According to DFT-PBEsol, the monoclinic CoAl(001) surface in C2/m (film thickness 3.9 Å) has a workfunction of 4.35 eV. At the DFT-PBE level, the hexagonal Ni3Sn(0001) surface (film thickness 4.3 Å) shows a workfunction of 4.66 eV. At the DFT (LDA) level, the trigonal Ni2In3(0001) surface in P-3m1 (film thickness 10.6 Å) shows a workfunction of 4.40 eV. According to PBE+D3(BJ), a two-dimensional structure of trigonal VSSe in P3m1 (1 monolayer) (remark: doubtful) has a workfunction of 5.44 eV. According to DFT-r2SCAN, the tetragonal SrCu2Sb2(100) surface in P4/nmm (film thickness 4.5 Å) has a workfunction of 3.93 eV. At the WC level, a (110)-oriented film of W (approximately 11 Å thick) shows a workfunction of 4.86 eV. At the DFT-PBEsol level, a (100)-oriented film of NbAsP (film thickness ~8 Å, plane indexed on the ordered lattice) shows a workfunction of 3.82 eV. According to DFT-PBE, the tetragonal AuCuBi(100) surface in P4/nmm (film thickness 8.4 Å) has a workfunction of 4.53 eV. At the optB88-vdW level, a (110)-oriented film of YPtCd (~8 Å thick, outermost Cd replaced by Hg) shows a workfunction of 3.43 eV. At the AM05 level, the (100) surface of NbAs2 in C2/m (8.1 Å film) shows a workfunction of 4.37 eV. According to DFT-PBE, a (0001)-oriented film of Ti (~9 Å thick, outermost Ti replaced by Ta) has a workfunction of 4.95 eV. At the DFT-r2SCAN level, the rhombohedral SrAg4Sb2(10-10) surface in R-3m (film thickness 5.4 Å) shows a workfunction of 4.03 eV. At the DFT-r2SCAN level, a (110)-oriented film of TiAu (approximately 7 Å thick) (remark: doubtful) shows a workfunction of 4.06 eV. At the DFT-PBE level, the orthorhombic WMo2Si6(001) surface in C222 (film thickness 13.2 Å) shows a workfunction of 4.41 eV. At the DFT-PBEsol level, the orthorhombic RhPbBi(010) surface in Ima2 (film thickness 10.1 Å) shows a workfunction of 3.95 eV. According to DFT-r2SCAN, the (10-10) surface of YNiAl in P-62m (18.1 Å film) has a workfunction of 3.00 eV. According to DFT-PBE, the monoclinic Ti2SiGe3(100) surface in C2 (film thickness 8.7 Å) has a workfunction of 4.21 eV. At the DFT-PBE level, the orthorhombic HfTiSi4(010) surface in Amm2 (film thickness 5.4 Å) shows a workfunction of 4.47 eV. According to DFT-PBEsol, the hexagonal CoCu(11-20) surface in P-6m2 (film thickness 7.4 Å) has a workfunction of 4.50 eV. At the r2SCAN+rVV10 level, a two-dimensional structure of monoclinic TaWS4 in Cm (layer count 3) shows a workfunction of 6.04 eV. At the vdW-DF level, the orthorhombic CoWP(001) surface in Pnma (film thickness 10.0 Å) shows a workfunction of 4.12 eV. At the DFT (LDA) level, the orthorhombic Ag2PdSn(100) surface in Pmmn (film thickness 4.6 Å) shows a workfunction of 4.67 eV. According to DFT-PBEsol, the orthorhombic TiVO4(100) surface in Cmmm (film thickness 9.7 Å) has a workfunction of 5.93 eV. At the DFT-PBEsol level, the tetragonal Cu2As(100) surface in P4/nmm (film thickness 5.6 Å) shows a workfunction of 4.82 eV.